Simulation summary

r2SCAN gives Y$_2$Pd$_2$In (Cmmm, orthorhombic) a product of resistivity and electron mean free path along the least favourable axis of 29.6 ×10⁻¹⁶ Ω m².

r2SCAN gives AcAlMoO$_6$ (P312, trigonal) a V/N of 13 Å³ per atom.

r2SCAN gives TlZrF$_5$ (P2$_1$/c, monoclinic) an average Bader volume of Tl of 29.2 Å³, an average Bader volume of Zr of 9.2 Å³ and an average Bader volume of F of 13.3 Å³.

r2SCAN predicts that Ba$_2$Au$_3$ZnSn$_4$ (P$\bar{4}$m2, tetragonal) has an absolute value of eQV_zz/h at the zinc nucleus of 9.45 MHz and a highest ν$_{NQR}$(Zn) of 2.84 MHz.

HSE06 predicts that Cs2RbGaO3 (C2/m) has a calculated direct gap E$_g$^dir of 4.16 eV and a calculated band gap in the presence of spin-orbit coupling of 4.16 eV.

r2SCAN predicts that Ti$_3$Zn$_5$ (I4/mmm, tetragonal) has a V/N of 15 Å³ per atom.

r2SCAN predicts that Ta$_2$Fe$_3$Ga (P6$_3$/mmc, hexagonal) has a heat of formation of -0.2 eV atom⁻¹.

r²SCAN+U shifted to the HSE06 gap predicts that SrCoF6 (R-3) has a refractive index n (λ → ∞) of 1.64, a clamped-ion dielectric permittivity ε(∞) of 2.70, a n at 589 nm of 1.68, a long-wavelength refractive-index anisotropy of 0.001, an optical birefringence at 589 nm of 0.001 and a reciprocal dispersive power of 24.

r2SCAN gives Na$_3$Mg$_2$SbO$_6$ (C2/m, monoclinic) a formation energy relative to the convex hull of 0.0 meV per atom, a cohesive energy E$_c$ of 4.44 eV atom⁻¹, a density of 4.23 g/cm3 and a formation enthalpy with spin-orbit coupling of -2.246 eV atom⁻¹.

r2SCAN gives LaNiNb$_2$N$_4$ (Cmcm, orthorhombic) a D(E$_F$) of 0.11 per eV per atom.

r²SCAN+rVV10 predicts that Ba$_2$GaTiS$_5$ (Cmc2$_1$, orthorhombic) has a NN Ga–S separation of 2.22 Å, a NN Ti–S separation of 2.33 Å and a NN Ba–S separation of 3.11 Å.

r2SCAN predicts that Ho$_3$NbO$_7$ (P$\bar{1}$, triclinic) (remark: 4f levels left out) has a formation energy relative to the convex hull of 14 meV per atom and a density of 8.10 g/cm3.

r2SCAN gives KBe$_2$F$_5$ (C2, monoclinic) a heat of formation of -3.4 eV atom⁻¹.

r2SCAN gives La$_2$Pd$_4$PtGe$_3$ (P$\bar{4}$m2, tetragonal) an optical reflectivity R at 450 nm of 44 %, an optical reflectivity R at 550 nm of 53 %, an optical reflectivity R at 633 nm of 53 % and an optical reflectivity R at 650 nm of 54 %.

r2SCAN gives RhPd2PtSn2 (Pmc21) a per-atom electron population of the occupied Rh(4d) states of 8.5, a rhodium 4d band centre (filled states only, Fermi level at zero) of -2.22 eV, a per-atom electron population of the occupied Pd(4d) states of 9.4, a palladium 4d band centre (filled states only, Fermi level at zero) of -3.19 eV, a per-atom electron population of the occupied Pt(5d) states of 9.1 and a platinum 5d band centre (filled states only, Fermi level at zero) of -3.58 eV.

r2SCAN predicts that Sc3PdGa (Cmcm) has a Sc 3d projected DOS at the Fermi level (states/eV per Sc atom) of 0.56, a Pd 4d projected DOS at the Fermi level (states/eV per Pd atom) of 0.27, a Ga 4s projected DOS at the Fermi level (states/eV per Ga atom) of 0.016 and a Ga 4p projected DOS at the Fermi level (states/eV per Ga atom) of 0.40.